DFT results

Formula & Symmetry & System & Method & Remark & Result & measured \\
\hline
ordered GaTe$_{0.5}$S$_{0.5}$ & - & two-dimensional structure & LDA & - & computed largest energy gap near the Fermi level 0.832 eV; computed gap between the highest occupied and lowest unoccupied levels 0.832 eV & - \\
ordered FeSi$_{0.75}$Ge$_{0.25}$ & #229 & - & MACE-MPA-0 (machine-learned potential) & - & Hill-averaged shear modulus G$_{H}$ 134.0 GPa; isotropic Young's modulus in the Voigt–Reuss–Hill (VRH) scheme 351.3 GPa; highest Gamma-point phonon wavenumber of the calculated cell 379.0 cm-1; enthalpy of mixing ΔH$_{mix}$ from the Pm$\bar{3}$m end members FeSi and FeGe 27.25 meV atom⁻¹; polycrystalline Poisson's ratio ν (Hill average) 0.311; polycrystalline longitudinal sound velocity 8.077 km s⁻¹ & - \\
SnCs$_{2}$BrI$_{3}$(100) slab & #71 & 11.5 Å film & HISS & - & valence band maximum below the vacuum level 5.1 eV & - \\
inverse Heusler GaCoMn$_{2}$(110) slab & #216 & 4.0 Å film & PBEsol+SOC & - & workfunction 4.3 eV & - \\
CoCNO$_{2}$H$_{5}$Cl$_{2}$ & #15 & - & r2SCANh & - & computed largest energy gap near the Fermi level 3.523 eV; computed gap between the highest occupied and lowest unoccupied levels 3.523 eV; highest spin magnetic moment among all atomic sites 2.700 μ_B & - \\
KEuPdO$_{3}$ (potassium europium palladium oxide) & #12 & (100) slab, 12.6 Å film & HISS & - & magnetic moment 1.0 μB/atom & - \\
K2HfPoO6 & Fm-3m & Zr substituting for Hf, 1 in 4 & HSE06 & - & substitution energy E$_{sub}$ 0.1 eV & - \\
Sr$_{4}$YTe$_{5}$ (strontium yttrium telluride) & #87 & neutral antisite Y on the Te sublattice (Y$_{Te}$) (next to 4 Sr and 2 Y), 30-atom cell & PBEsol & - & electronic DOS in a window of about ±0.4 eV centered on the Fermi energy 0.575 states/eV per atom & - \\
TeO$_{2}$ & #43 & - & HSE06 & - & enthalpy of formation -0.9 eV per atom & TeO2 (P41212): formation enthalpy -77.69 kcal/mol (298 K) \\
ordered Zr$_{2}$CuAuAl$_{0.5}$Ga$_{1.5}$ & #35 & - & PBEsol & - & transverse elastic wave velocity in the polycrystal 2.621 km s⁻¹; Debye temperature from elastic wave velocities 328.0 K & - \\
Hf$_{2}$TiTe$_{6}$ (hafnium titanium telluride) & #164 & - & rev-vdW-DF2 & - & electronic DOS in a window of about ±0.4 eV centered on the Fermi energy 0.366 states/eV per atom & - \\
PbCO$_{2}$Cl & #12 & Cl-site I (I$_{Cl}$), 1 in 8 & evGW0@r2SCAN & - & computed largest energy gap near the Fermi level 5.362 eV; computed gap between the highest occupied and lowest unoccupied levels 5.362 eV & - \\
Mg-Au-Ag compound Mg$_{2}$AuAg & #225 & (110) slab, 6.9 Å film & PBEsol & - & workfunction 4.0 eV & - \\
Hf$_{6}$TiN$_{7}$ (hafnium titanium nitride) & #166 & - & rev-vdW-DF2 & doubtful: it includes the strain energy of another functional's geometry & enthalpy of formation -2.0 eV per atom & - \\
Co3IrAl2Ga2 & Pmmm & - & optB86b-vdW & doubtful: it includes the strain energy of another functional's geometry & enthalpy of mixing ΔH$_{mix}$ from the Pmmm end members Co$_{3}$IrAl$_{4}$ and Co$_{3}$IrGa$_{4}$ 3.269 meV atom⁻¹ & - \\
ordered In$_{0.5}$Ga$_{0.5}$P$_{0.5}$As$_{0.5}$(100) slab & #25 & 10.1 Å film & HSE06 & - & average nearest-neighbor distance 2.461 Å; film thickness t from the outermost nuclear positions 8.996 Å; shortest interatomic distance 2.328 Å & - \\
ordered CdSe$_{0.5}$Te$_{0.5}$(110) slab & #26 & 11.5 Å film & PBEsol & - & surface energy 0.3 J m⁻² & - \\
TiS & P-6m2 & Br substituting for S, 1 in 18 & r2SCAN & - & electronic DOS in a window of about ±0.4 eV centered on the Fermi energy 0.314 states/eV per atom & - \\
BaIrSnGe (barium iridium tin germanide) & #129 & (100) slab, 6.3 Å film & r2SCAN+D3(BJ) & - & surface energy 1.0 J m⁻² & - \\
ordered GaSi$_{0.5}$Ge$_{0.5}$O$_{3}$ & #157 & - & HSE06 & - & enthalpy of mixing ΔH$_{mix}$ from the P$\bar{3}$1m end members GaGeO$_{3}$ and GaSiO$_{3}$ -12.47 meV atom⁻¹ & - \\
Eu-Ir-Pt compound Eu$_{2}$IrPt$_{3}$ & #166 & - & PBEsol & - & crystallographic density D$_{x}$ 16.19 g/cm3; average nearest-neighbor distance 2.847 Å; unit cell dimension a 5.386 Å; length of lattice vector c 13.25 Å; average nearest-neighbor distance around Pt (CN = 6) 2.695 Å; average nearest-neighbor distance around Ir (CN = 6) 2.700 Å & - \\
Rb2LiCrBr6 & P-3m1 & (10-10) surface, 12.6 Å film & LDA & - & magnetic moment 0.3 μB/atom & - \\
MgWO$_{4}$ (magnesium tungsten oxide) & #88 & - & r2SCAN & doubtful & harmonic mean of the directional hole effective masses 1.870 m_0 & - \\
Mg-La-Ga-Al compound MgLaGa$_{2}$Al & #119 & neutral Mg vacancy (V$_{Mg}$), 25-atom cell & PBEsol & - & electronic DOS in a window of about ±0.4 eV centered on the Fermi energy 0.410 states/eV per atom & - \\